Ge₄RuP₄ (No. 1), +3% biaxial strain parallel to (001), zero out-of-plane strain by HSE06 (remark: without LO-TO splitting) => highest optical phonon frequency at Γ 402 cm-1
Cs₂La₂SSe₃ (No. 156), biaxially strained by +0.75% in the (0001) plane by PBEsol (remark: without LO-TO splitting) => highest optical phonon frequency at Γ 223 cm-1
In₂Ga₂PSb₃ (No. 156), uniaxially strained by +1.6% along [0001] by vdW-DF2 (remark: without LO-TO splitting) => highest optical phonon frequency at Γ 255 cm-1
ordered Mg₀.₅Cd₀.₅Se (No. 123) by HSEsol (remark: without LO-TO splitting) => highest optical phonon frequency at Γ 183 cm-1
Al₅InAs₆ (No. 162) by r2SCAN (remark: without LO-TO splitting) => highest optical phonon frequency at Γ 360 cm-1
TiNb₂CN₂ (No. 139) by MACE-MPA-0 (machine-learned potential) (remark: without LO-TO splitting) => highest optical phonon frequency at Γ 611 cm-1
AuAlSe₂ (No. 115) by rev-vdW-DF2 (remark: without LO-TO splitting) => highest optical phonon frequency at Γ 282 cm-1
Ti₃AuN (No. 221), +3% biaxial strain parallel to (001), zero out-of-plane strain by r2SCAN (remark: without LO-TO splitting) => highest optical phonon frequency at Γ 619 cm-1
ordered W₀.₅Mo₀.₅Se₂ (No. 8), under 2 GPa pressure by optPBE-vdW (remark: without LO-TO splitting) => highest optical phonon frequency at Γ 326 cm-1
Ta₂MoO₈ (No. 35), keeping the V₂MoO₈ lattice by r2SCAN (remark: doubtful: two programs disagree under PBEsol; without LO-TO splitting) => highest optical phonon frequency at Γ 1086 cm-1
VFeBi (P63/mmc) by PET-OMat-S (machine-learned potential) (remark: without LO-TO splitting) => highest optical phonon frequency at Γ 193 cm-1
TaMo₃CN₃ (No. 156) by PBEsol (remark: without LO-TO splitting) => highest optical phonon frequency at Γ 762 cm-1